DFT results

methylated amorphous SiO2 (a model of SiOCH), with 2.8 Si-CH3 and 1.4 OH per nm², carrying the product of Ru(chd)(CO)3 → Ru(chd)(CO)2* + CO, reaction Ru(chd)(CO)2* + H2 → RuH(CO)2(chd·H)* (and then RuC8H10O2 leaves to the gas), 1.45 nm² cell, gas at 10 Pa | transition-state theory on ωB97M-V//r2SCAN+rVV10 (remark: not checked against measurements; an upper limit; one patch of a glass that a learned potential made; the slab may have a lower form) | log10 of the net rate per site in s⁻¹, ignoring competing reactions (150 °C) -1.6 | log10 of the net rate per site in s⁻¹, ignoring competing reactions (250 °C) -0.8 | log10 of the net rate per site in s⁻¹, ignoring competing reactions (350 °C) -0.3 | log10 of the net rate per site in s⁻¹, ignoring competing reactions (450 °C) 0.1